DFT results

| Compound | Case | Theory | Remark | Result |
|---|---|---|---|---|
| gas-phase reaction CoCp(CO)2 + HF → CoF(CO)2 + CpH | - | transition-state theory on ωB97M-V//PBE0-D3(BJ) | not checked against measurements; unsure, as CCSD(T) disagrees; the products need a change of spin; the barrier from the reactants' complex may be much higher | log10(k′/s⁻¹), with k′ the pseudo-first-order rate constant at 100 Pa co-reactant and 200 °C -12.2; log10(k′/s⁻¹), with k′ the pseudo-first-order rate constant at 100 Pa co-reactant and 300 °C -9.6; log10(k′/s⁻¹), with k′ the pseudo-first-order rate constant at 100 Pa co-reactant and 400 °C -7.7 |
| gas-phase reaction Ir(Me-amd)(chd) + H2 → IrH(chd) + HMe-amd | Me-amd: N,N'-dimethylacetamidinato, chd: 1,3-cyclohexadiene | transition-state theory on r2SCAN-D4//PBE0-D3(BJ) | not checked against measurements; the saddle lies below the separated products; oxidative addition wasn't searched | log10(k′/s⁻¹), with k′ the pseudo-first-order rate constant at 100 Pa co-reactant and 200 °C -5.0; log10(k′/s⁻¹), with k′ the pseudo-first-order rate constant at 100 Pa co-reactant and 300 °C -2.2; log10(k′/s⁻¹), with k′ the pseudo-first-order rate constant at 100 Pa co-reactant and 400 °C -0.3 |
| gas-phase reaction Sn(NEt2)4 + HF → SnF(NEt2)3 + HNEt2 | - | transition-state theory on ωB97M-V//PBE0-D3(BJ) | not checked against measurements; the reactants first form a complex; the barrier from the reactants' complex may be much higher | log10(k′/s⁻¹), with k′ the pseudo-first-order rate constant at 100 Pa co-reactant and 300 °C 6.5; log10(k′/s⁻¹), with k′ the pseudo-first-order rate constant at 100 Pa co-reactant and 400 °C 5.8 |
| gas-phase reaction SiMe3(OEt) + HF → SiMe2F(OEt) + CH4 | - | transition-state theory on r2SCAN-D4//PBE0-D3(BJ) | not checked against measurements; the barrier from the reactants' complex may be much higher | log10(k′/s⁻¹), with k′ the pseudo-first-order rate constant at 100 Pa co-reactant and 200 °C -10.0; log10(k′/s⁻¹), with k′ the pseudo-first-order rate constant at 100 Pa co-reactant and 300 °C -7.8; log10(k′/s⁻¹), with k′ the pseudo-first-order rate constant at 100 Pa co-reactant and 400 °C -6.3 |
| gas-phase reaction Ti(OiPr)4 + HF → TiF(OiPr)3 + iPrOH | - | transition-state theory on ωB97M(2)//PBE0-D3(BJ) | not checked against measurements; the reactants first form a complex; the barrier from the reactants' complex may be much higher | log10(k′/s⁻¹), with k′ the pseudo-first-order rate constant at 100 Pa co-reactant and 200 °C 4.7; log10(k′/s⁻¹), with k′ the pseudo-first-order rate constant at 100 Pa co-reactant and 300 °C 4.3; log10(k′/s⁻¹), with k′ the pseudo-first-order rate constant at 100 Pa co-reactant and 400 °C 4.0 |
| the gas-phase reaction TeMe2 + NH3 → TeMe(NH2) + CH4 | - | transition-state theory on ωB97M(2)//PBE0-D3(BJ) | not checked against measurements; the barrier from the reactants' complex may be much higher | log10(k′/s⁻¹), with k′ the pseudo-first-order rate constant at 100 Pa co-reactant and 200 °C -29.2; log10(k′/s⁻¹), with k′ the pseudo-first-order rate constant at 100 Pa co-reactant and 300 °C -23.6; log10(k′/s⁻¹), with k′ the pseudo-first-order rate constant at 100 Pa co-reactant and 400 °C -19.6 |
| gas-phase reaction Cu(thd)2 + H2 → CuH(thd) + Hthd | thd: 2,2,6,6-tetramethyl-3,5-heptanedionato | transition-state theory on PBE0-D3(BJ) | not checked against measurements; the saddle lies below the separated products; oxidative addition wasn't searched | log10(k′/s⁻¹), with k′ the pseudo-first-order rate constant at 100 Pa co-reactant and 200 °C -8.4; log10(k′/s⁻¹), with k′ the pseudo-first-order rate constant at 100 Pa co-reactant and 300 °C -6.1; log10(k′/s⁻¹), with k′ the pseudo-first-order rate constant at 100 Pa co-reactant and 400 °C -4.6 |
| gas-phase reaction Ta(NEtMe)5 + H2S → Ta(NEtMe)4(SH) + HNEtMe | - | transition-state theory on r2SCAN-D4//PBE0-D3(BJ) | not checked against measurements; the barrier from the reactants' complex may be much higher | log10(k′/s⁻¹), with k′ the pseudo-first-order rate constant at 100 Pa co-reactant and 200 °C -0.2; log10(k′/s⁻¹), with k′ the pseudo-first-order rate constant at 100 Pa co-reactant and 300 °C 0.1; log10(k′/s⁻¹), with k′ the pseudo-first-order rate constant at 100 Pa co-reactant and 400 °C 0.3 |
| the gas-phase reaction MoCl4(PMe3)2 + NH3 → MoCl3(NH2)(PMe3)2 + HCl | - | transition-state theory on r2SCAN-D4//PBE0-D3(BJ) | not checked against measurements; the saddle lies below the separated products; a lower saddle may have been missed; the barrier from the reactants' complex may be much higher | log10(k′/s⁻¹), with k′ the pseudo-first-order rate constant at 100 Pa co-reactant and 200 °C -4.3; log10(k′/s⁻¹), with k′ the pseudo-first-order rate constant at 100 Pa co-reactant and 300 °C -3.3; log10(k′/s⁻¹), with k′ the pseudo-first-order rate constant at 100 Pa co-reactant and 400 °C -2.6 |
| gas-phase reaction TaH5 + HF → TaH4F + H2 | - | transition-state theory on ωB97M-V//PBE0-D3(BJ) | not checked against measurements; the reactants first form a complex; the barrier from the reactants' complex may be much higher; at the collision or kT/h limit | log10(k′/s⁻¹), with k′ the pseudo-first-order rate constant at 100 Pa co-reactant and 200 °C 7.0 |
| gas-phase reaction Bi(OEt)3 + NH3 → Bi(NH2)(OEt)2 + EtOH | - | transition-state theory on ωB97M(2)//PBE0-D3(BJ) | not checked against measurements; the saddle lies below the separated products; the barrier from the reactants' complex may be much higher | log10(k′/s⁻¹), with k′ the pseudo-first-order rate constant at 100 Pa co-reactant and 200 °C -2.7; log10(k′/s⁻¹), with k′ the pseudo-first-order rate constant at 100 Pa co-reactant and 300 °C -1.9; log10(k′/s⁻¹), with k′ the pseudo-first-order rate constant at 100 Pa co-reactant and 400 °C -1.4 |
| gas-phase reaction MoF4 + NH3 → MoF3(NH2) + HF | - | transition-state theory on r2SCAN-D4//PBE0-D3(BJ) | not checked against measurements; the saddle lies below the separated products; the barrier from the reactants' complex may be much higher | log10(k′/s⁻¹), with k′ the pseudo-first-order rate constant at 100 Pa co-reactant and 200 °C 1.1; log10(k′/s⁻¹), with k′ the pseudo-first-order rate constant at 100 Pa co-reactant and 300 °C 1.5; log10(k′/s⁻¹), with k′ the pseudo-first-order rate constant at 100 Pa co-reactant and 400 °C 1.8 |
| gas-phase reaction TaF5 + SiH4 → TaHF4 + SiH3F | - | transition-state theory on r2SCAN-D4//PBE0-D3(BJ) | not checked against measurements | log10(k′/s⁻¹), with k′ the pseudo-first-order rate constant at 100 Pa co-reactant and 200 °C -4.8; log10(k′/s⁻¹), with k′ the pseudo-first-order rate constant at 100 Pa co-reactant and 300 °C -3.4; log10(k′/s⁻¹), with k′ the pseudo-first-order rate constant at 100 Pa co-reactant and 400 °C -2.4 |
| gas-phase reaction Ru(EtCp)(dmpd) + NH3 → Ru(EtCp)(NH2) + Hdmpd | dmpd: 2,4-dimethylpentadienyl | transition-state theory on PBE0-D3(BJ) | not checked against measurements; the saddle lies below the separated products; the barrier from the reactants' complex may be much higher | log10(k′/s⁻¹), with k′ the pseudo-first-order rate constant at 100 Pa co-reactant and 200 °C -12.9; log10(k′/s⁻¹), with k′ the pseudo-first-order rate constant at 100 Pa co-reactant and 300 °C -8.8; log10(k′/s⁻¹), with k′ the pseudo-first-order rate constant at 100 Pa co-reactant and 400 °C -5.9 |
| gas-phase reaction Sn(OtBu)4 + H2O → Sn(OH)(OtBu)3 + tBuOH | - | transition-state theory on ωB97M-V//PBE0-D3(BJ) | not checked against measurements; the saddle lies below the separated products; the barrier from the reactants' complex may be much higher | log10(k′/s⁻¹), with k′ the pseudo-first-order rate constant at 100 Pa co-reactant and 200 °C 0.8; log10(k′/s⁻¹), with k′ the pseudo-first-order rate constant at 100 Pa co-reactant and 300 °C 1.1; log10(k′/s⁻¹), with k′ the pseudo-first-order rate constant at 100 Pa co-reactant and 400 °C 1.3 |
| gas-phase reaction NiBr2 + NH3 → NiBr(NH2) + HBr | - | transition-state theory on ωB97M-V//PBE0-D3(BJ) | not checked against measurements; the saddle lies below the separated products; the barrier from the reactants' complex may be much higher | log10(k′/s⁻¹), with k′ the pseudo-first-order rate constant at 100 Pa co-reactant and 200 °C -6.1; log10(k′/s⁻¹), with k′ the pseudo-first-order rate constant at 100 Pa co-reactant and 300 °C -4.3; log10(k′/s⁻¹), with k′ the pseudo-first-order rate constant at 100 Pa co-reactant and 400 °C -3.0 |
| gas-phase reaction As(NEt2)3 + NH3 → As(NH2)(NEt2)2 + HNEt2 | - | transition-state theory on ωB97M(2)//PBE0-D3(BJ) | not checked against measurements; the barrier from the reactants' complex may be much higher | log10(k′/s⁻¹), with k′ the pseudo-first-order rate constant at 100 Pa co-reactant and 200 °C -13.8; log10(k′/s⁻¹), with k′ the pseudo-first-order rate constant at 100 Pa co-reactant and 300 °C -11.0; log10(k′/s⁻¹), with k′ the pseudo-first-order rate constant at 100 Pa co-reactant and 400 °C -9.1 |
| gas-phase reaction SiHMe3 + H2O → SiMe3(OH) + H2 | - | transition-state theory on PBE0-D3(BJ) | not checked against measurements; the barrier from the reactants' complex may be much higher | log10(k′/s⁻¹), with k′ the pseudo-first-order rate constant at 100 Pa co-reactant and 200 °C -13.6; log10(k′/s⁻¹), with k′ the pseudo-first-order rate constant at 100 Pa co-reactant and 300 °C -10.7; log10(k′/s⁻¹), with k′ the pseudo-first-order rate constant at 100 Pa co-reactant and 400 °C -8.7 |
| the gas-phase reaction Hf(OtBu)4 + NH3 → Hf(NH2)(OtBu)3 + tBuOH | - | transition-state theory on r2SCAN-D4//PBE0-D3(BJ) | not checked against measurements; the saddle lies below the separated products; the barrier from the reactants' complex may be much higher | log10(k′/s⁻¹), with k′ the pseudo-first-order rate constant at 100 Pa co-reactant and 200 °C -3.7; log10(k′/s⁻¹), with k′ the pseudo-first-order rate constant at 100 Pa co-reactant and 300 °C -3.1; log10(k′/s⁻¹), with k′ the pseudo-first-order rate constant at 100 Pa co-reactant and 400 °C -2.7 |
| gas-phase reaction SiH3(NMe2) + HF → SiH3F + HNMe2 | - | transition-state theory on ωB97M-V//PBE0-D3(BJ) | not checked against measurements; the barrier from the reactants' complex may be much higher | log10(k′/s⁻¹), with k′ the pseudo-first-order rate constant at 100 Pa co-reactant and 200 °C 1.5; log10(k′/s⁻¹), with k′ the pseudo-first-order rate constant at 100 Pa co-reactant and 300 °C 1.6; log10(k′/s⁻¹), with k′ the pseudo-first-order rate constant at 100 Pa co-reactant and 400 °C 1.7 |
| the gas-phase reaction PdCp(allyl) + H2 → PdCpH + propene | - | transition-state theory on ωB97M(2)//PBE0-D3(BJ) | not checked against measurements; oxidative addition wasn't searched | log10(k′/s⁻¹), with k′ the pseudo-first-order rate constant at 100 Pa co-reactant and 200 °C -11.8; log10(k′/s⁻¹), with k′ the pseudo-first-order rate constant at 100 Pa co-reactant and 300 °C -8.9; log10(k′/s⁻¹), with k′ the pseudo-first-order rate constant at 100 Pa co-reactant and 400 °C -6.9 |
| the gas-phase reaction MoF6 + SiH4 → MoHF5 + SiH3F | - | transition-state theory on CCSD(T)//PBE0-D3(BJ) | not checked against measurements | log10(k′/s⁻¹), with k′ the pseudo-first-order rate constant at 100 Pa co-reactant and 200 °C -7.4; log10(k′/s⁻¹), with k′ the pseudo-first-order rate constant at 100 Pa co-reactant and 300 °C -5.6; log10(k′/s⁻¹), with k′ the pseudo-first-order rate constant at 100 Pa co-reactant and 400 °C -4.2 |
| gas-phase reaction InI3 + H2O → InI2(OH) + HI | - | transition-state theory on CCSD(T)//ωB97M-V | not checked against measurements; the saddle lies below the separated products; the barrier from the reactants' complex may be much higher | log10(k′/s⁻¹), with k′ the pseudo-first-order rate constant at 100 Pa co-reactant and 200 °C -5.7; log10(k′/s⁻¹), with k′ the pseudo-first-order rate constant at 100 Pa co-reactant and 300 °C -4.0; log10(k′/s⁻¹), with k′ the pseudo-first-order rate constant at 100 Pa co-reactant and 400 °C -2.9 |
| gas-phase reaction GeMe4 + H2S → GeMe3(SH) + CH4 | - | transition-state theory on CCSD(T)//PBE0-D3(BJ) | not checked against measurements; the barrier from the reactants' complex may be much higher | log10(k′/s⁻¹), with k′ the pseudo-first-order rate constant at 100 Pa co-reactant and 200 °C -20.6; log10(k′/s⁻¹), with k′ the pseudo-first-order rate constant at 100 Pa co-reactant and 300 °C -16.4; log10(k′/s⁻¹), with k′ the pseudo-first-order rate constant at 100 Pa co-reactant and 400 °C -13.4 |